* Cl-terminated Ge(110), reaction GeCl2(g) + Cl* → GeCl3* (insertion in a surface bond) at a surface Ge atom, cell cross-section 1.36 nm² parallel to the surface: ωB97M-V//r2SCAN+rVV10 with a CCSD(T) cluster correction (remark: not checked against measurements; includes the strain of a crowded layer) adsorption energy before reaction, E(adsorbed) − E(separated) -0.44 eV, reaction energy ΔE, separated reactants → product 0.57 eV
* 2×1-reconstructed Si(001) with rebonded SB steps, otherwise H-terminated, reaction SiH2Br2(g) → SiH2Br* + Br* (dissociative adsorption) at two neighbouring rebonded atoms at a step's foot (bare Si and bare Si), cell cross-section 4.73 nm² parallel to the surface: HSE06-D3(BJ)//r2SCAN+rVV10 (remark: not checked against measurements) adsorption energy before reaction, E(adsorbed) − E(separated) -0.64 eV, reaction energy ΔE, separated reactants → product -2.96 eV
* bare GaP(110), etch step *GaCl2 + HCl(g) → *GaCl2-Cl + H (on 1 P), where Cl is shared with Ga (HCl splitting its H-Cl bond; once the site has reacted with 2 HCl), 1.25 nm² cell: HSE06-D3(BJ)//r2SCAN+rVV10 (remark: not checked against measurements) E<sub>ads</sub> of the reactant prior to reaction (more negative = stronger binding) -0.69 eV, ΔE<sub>rxn</sub> (separated reactants → product) -0.92 eV
* HfF4(100), ligand transfer F* + AlCl(CH3)2 → Cl* + AlF(CH3)2, which hands Cl to a top Hf atom (originally bonded to 6 F; already with 1 Cl in place of as many F), 1.52 nm² cell: ωB97M-V//r2SCAN+rVV10 (remark: not checked against measurements) E<sub>ads</sub> of the reactant prior to reaction (more negative = stronger binding) -1.86 eV, reaction energy from the separated reactants to the separated products 0.25 eV, reaction energy to the adsorbed products, referenced to the separated reactants, excluding desorption -1.40 eV, reaction energy of the product desorption step 1.65 eV
* InF<sub>3</sub>(01-12), ligand transfer F* + SiCl4 → Cl* + SiFCl3, which hands Cl to a top In atom (originally bonded to 6 F; already with 1 Cl in place of as many F), simulation cell with a 1.17 nm² cross-section parallel to the surface: r2SCAN+rVV10 (remark: not checked against measurements) E<sub>ads</sub> of the reactant prior to reaction (more negative = stronger binding) -0.49 eV, net reaction energy including product desorption, relative to the separated reactants, for the lowest-energy surface form found -0.53 eV
* α-AlF<sub>3</sub>(01-12), six-coordinated site, ligand transfer F* + SnCl4 → Cl* + SnFCl3, which hands Cl to a top Al atom (originally bonded to 6 F), simulation cell with a 1.92 nm² cross-section parallel to the surface: ωB97M-V//r2SCAN+rVV10 (remark: not checked against measurements) E<sub>ads</sub> of the reactant prior to reaction (more negative = stronger binding) -1.37 eV, reaction energy from the separated reactants to the separated products 0.67 eV, reaction energy to the adsorbed products, referenced to the separated reactants, excluding desorption -1.32 eV, reaction energy of the product desorption step 1.99 eV
* β-Si<sub>3</sub>N<sub>4</sub>(0001) (NH<sub>2</sub>: 6.0/nm², NH: 6.0/nm²), reaction N-Ti(NMe2)3* + N2H4 → N-Ti(NMe2)2(NHNH2)* + HNMe2 (co-reactant's ligand exchange; following N-H* + Ti(NMe2)4 → N-Ti(NMe2)3* + HNMe2; the grafted Ti is bonded to one NH of the surface), calculated in a cell of 1.50 square nanometers: RPBE//r2SCAN+rVV10 (remark: not checked against measurements) E(pre-reaction complex) − E(surface) − E(gas-phase reactant) 0.29 eV, reaction energy from separated reactants to separated products -0.42 eV, reaction energy ΔE at the best site sampled, with reactants and products at infinite separation -0.51 eV, ΔE<sub>rxn</sub> from separated reactants to products still adsorbed on the surface 0.80 eV, energy cost of releasing the product molecule from the surface into the gas phase -1.22 eV
* bare monoclinic HfO<sub>2</sub>(-111), reaction GaMe3 → GaMe2* + Me* (dissociative adsorption), calculated in a cell of 1.31 square nanometers: RPBE//r2SCAN+rVV10 (remark: not checked against measurements) E(pre-reaction complex) − E(surface) − E(gas-phase reactant) -0.06 eV, product energy relative to the isolated reactants 0.20 eV
* clean GaAs (110), reaction GaCl3(g) → GaCl2* + Cl* (dissociative adsorption; GaCl2 goes to the Ga atom and Cl to the As atom) at two top atoms that face each other across a trough (bare Ga and bare As), cell cross-section 1.35 nm² parallel to the surface: RPBE//r2SCAN+rVV10 (remark: not checked against measurements) adsorption energy before reaction, E(adsorbed) − E(separated) -0.97 eV, reaction energy ΔE, separated reactants → product 0.42 eV
* α-cristobalite SiO<sub>2</sub>(101) surface with 4.9 single silanol groups/nm², reaction Zn-O-H* + LaCp3 → Zn-O-La(C5H5)2* + CpH (next cycle's ligand exchange; following O-H* + ZnMe2 → O-ZnMe* + CH4 and then O-ZnMe* + H2O → O-Zn(OH)* + CH4; the grafted Zn is bonded to one O and one OH of the surface), calculated in a cell of 1.63 square nanometers: rev-vdW-DF2//r2SCAN+rVV10 (remark: not checked against measurements; includes a rearrangement of the surface; other bonds change too) E(pre-reaction complex) − E(surface) − E(gas-phase reactant) -1.40 eV
* bare InP(110), reaction Si2H6(g) → SiH3* + SiH3* (dissociative adsorption; SiH3 goes to the In atom and SiH3 to the P atom) at two bonded surface atoms (bare In and bare P), calculated in a cell of 1.47 square nanometers: r2SCAN+rVV10 (remark: not checked against measurements) E(pre-reaction complex) − E(surface) − E(gas-phase reactant) -0.63 eV, product energy relative to the isolated reactants -1.21 eV
* hydroxylated α-Al2O3(0001), with 15.3 bridging OH per nm², reaction O-H* + Ti(C5Me5)(OMe)3 → O-Ti(C5Me5)(OMe)2* + MeOH (first ligand exchange), 1.37 nm² cell: rev-vdW-DF2//r2SCAN+rVV10 (remark: not checked against measurements) E(pre-reaction complex) − E(surface) − E(gas-phase reactant) -0.96 eV, reaction energy ΔE at the best site sampled, with reactants and products at infinite separation -0.01 eV
* LiF(100), ligand transfer F* + SiFCl3 → Cl* + SiF2Cl2, which hands Cl to a top Li atom (originally bonded to 5 F), 1.18 nm² cell: ωB97M-V//r2SCAN+rVV10 (remark: not checked against measurements) E<sub>ads</sub> of the reactant prior to reaction (more negative = stronger binding) -0.41 eV, reaction energy from the separated reactants to the separated products -0.28 eV, reaction energy to the adsorbed products, referenced to the separated reactants, excluding desorption -0.57 eV, reaction energy of the product desorption step 0.29 eV
* LaF3(0001), ligand transfer F* + TiCl4 → Cl* + TiFCl3, which hands Cl to a top La atom (originally bonded to 9 F; already with 1 Cl in place of as many F), 1.33 nm² cell: HSE06-D3(BJ)//r2SCAN+rVV10 (remark: not checked against measurements; other bonds change too) E<sub>ads</sub> of the reactant prior to reaction (more negative = stronger binding) -1.42 eV, reaction energy from the separated reactants to the separated products -0.43 eV, reaction energy to the adsorbed products, referenced to the separated reactants, excluding desorption -1.80 eV, reaction energy of the product desorption step 1.38 eV
* GaN(0001) with H background coverage around the reaction site, reaction H2O(g) + CH3* → OH* + CH4(g) (exchange with a surface group; the molecule's H atom bonds to the surface group's C atom, and the rest of the molecule stays on the surface) at a surface Ga atom, 75% H coverage of the top-layer atoms, H bonded to a neighbouring Ga, lateral cell area 1.05 nm²: rev-vdW-DF2//r2SCAN+rVV10 (remark: not checked against measurements) adsorption energy before reaction, E(adsorbed) − E(separated) -1.18 eV, reaction energy from separated reactants to separated products -0.56 eV, reaction energy to the adsorbed product state, referenced to the separated reactants, before desorption -0.83 eV, E<sub>des</sub> (product) 0.27 eV
* otherwise H-covered 3C-SiC(001)-2×1, reaction H2(g) + Cl* → H* + HCl(g) (exchange with a surface group; the two bonds swap partners) at a surface Si atom, a neighbouring Si bears H, 1.52 nm² cell: HSE06-D3(BJ)//r2SCAN+rVV10 (remark: not checked against measurements) adsorption energy before reaction, E(adsorbed) − E(separated) -0.06 eV, reaction energy from separated reactants to separated products 0.83 eV, reaction energy to the adsorbed product state, referenced to the separated reactants, before desorption 0.63 eV, E<sub>des</sub> (product) 0.20 eV
* TiN(111), with a full layer of NH in the places of the next N, reaction N-H* + TiBr4 → N-TiBr3* + HBr (first ligand exchange), 0.93 nm² cell: RPBE//r2SCAN+rVV10 (remark: not checked against measurements) adsorption energy before reaction, E(adsorbed) − E(separated) -0.25 eV, reaction energy from separated reactants to separated products 1.14 eV, overall reaction energy at the best site found, separated reactants to separated products 0.37 eV, reaction energy to the adsorbed product state, referenced to the separated reactants, before desorption 1.12 eV, E<sub>des</sub> (product) 0.02 eV
* otherwise H-covered InN(0001), reaction NH3(g) + Cl* → NH2* + HCl(g) (exchange with a surface group; the molecule's H atom bonds to the surface group's Cl atom, and the rest of the molecule stays on the surface) at a surface In atom, H on three top atoms in four, a neighbouring In bears H, 1.30 nm² cell: ωB97M-V//r2SCAN+rVV10 (remark: not checked against measurements) adsorption energy before reaction, E(adsorbed) − E(separated) -1.88 eV, reaction energy from separated reactants to separated products 0.77 eV
* H-terminated Si(001)-(2×1), reaction GaCH3(g) + H* → GaH(CH3)* (insertion in a surface bond) at a surface Ge atom next to Ge, calculated in a cell of 2.36 square nanometers: HSE06-D3(BJ)//r2SCAN+rVV10 (remark: not checked against measurements) E(pre-reaction complex) − E(surface) − E(gas-phase reactant) -0.81 eV, product energy relative to the isolated reactants -1.56 eV
* AlN(10-10) surface terminated by one NH<sub>2</sub> per top-layer Al and one H per top-layer N, reaction N-AlMe(OiPr)* + N2H4 → N-Al(OiPr)(NHNH2)* + CH4 (co-reactant's ligand exchange; following N-H* + AlMe2(OiPr) → N-AlMe(OiPr)* + CH4; the grafted Al is bonded to one N and one NH2 of the surface), cell cross-section 0.93 nm² parallel to the surface: RPBE//r2SCAN+rVV10 (remark: not checked against measurements) adsorption energy before reaction, E(adsorbed) − E(separated) 0.04 eV, reaction energy from separated reactants to separated products -0.91 eV, overall reaction energy at the best site found, separated reactants to separated products -0.95 eV, reaction energy to the adsorbed product state, referenced to the separated reactants, before desorption -0.74 eV, E<sub>des</sub> (product) -0.17 eV
* hydroxylated β-Ga2O3(010), with 5.8 terminal OH and 5.8 bridging OH per nm², reaction O-GaMe2* + O → O-GaOMe* + Me (ligand's substitution by a radical; following O-H* + GaMe3 → O-GaMe2* + CH4; the grafted Ga is bonded to one O and one OH of the surface), 1.37 nm² cell: r2SCAN+rVV10 (remark: not checked against measurements) adsorption energy before reaction, E(adsorbed) − E(separated) -0.57 eV, reaction energy from separated reactants to separated products -1.86 eV, reaction energy to the adsorbed product state, referenced to the separated reactants, before desorption -2.08 eV, E<sub>des</sub> (product) 0.21 eV
* mono-F diamond(100)-(2×1), one F per dimer atom, etch step (*C)2(*CF)CF + F(g) → (*C)2CF2 + *CF• (F• breaking the C-C dimer bond), simulation cell with a 1.01 nm² cross-section parallel to the surface: HSE06-D3(BJ)//r2SCAN+rVV10 with a ωB97M-V cluster correction (remark: not checked against measurements) E<sub>ads</sub> of the reactant prior to reaction (more negative = stronger binding) -0.01 eV, ΔE<sub>rxn</sub> (separated reactants → product) 1.55 eV
* amorphous ZrF<sub>4</sub> model, ligand transfer F* + AlCl(CH3)2 → Cl* + AlF(CH3)2, which hands Cl to a top Zr atom (originally bonded to 6 F), simulation cell with a 1.39 nm² cross-section parallel to the surface: HSE06-D3(BJ)//r2SCAN+rVV10 (remark: not checked against measurements; one site of one small amorphous model) E<sub>ads</sub> of the reactant prior to reaction (more negative = stronger binding) -1.54 eV, reaction energy from the separated reactants to the separated products 0.04 eV, reaction energy to the adsorbed products, referenced to the separated reactants, excluding desorption -1.41 eV, reaction energy of the product desorption step 1.44 eV
* adsorbate-free In<sub>0.5</sub>Ga<sub>0.5</sub>As(110), etch step *GaBr + HBr(g) → *GaBr-Br + H (on 1 As), where Br is shared with Ga (HBr splitting its H-Br bond; once the site has reacted with 1 HBr), computational cell spanning 1.46 nm² in the surface plane: r2SCAN+rVV10 (remark: not checked against measurements; the alloy is an ordered stand-in) E<sub>ads</sub> = E(surface + reactant) − E(surface) − E(reactant) -0.72 eV, ΔE (separated reactants → product) -0.63 eV